With r²SCAN, we obtain for oxygen vacancy near the a-La2O3/a-SiO2 interface (1.5 Å into the amorphous La2O3 from interface 2, at a site bonded to 4 La) (remark: one site in one model; the glass itself may hold the carrier; a nearby site is lower; a lower state of another sort isn't counted; not converged with the cell's size; a lower structure may be missing; the same calculation in HSE06 missed its lab check) a transition level above valence band of amorphous La2O3 (+2/+1) of 2.78 eV.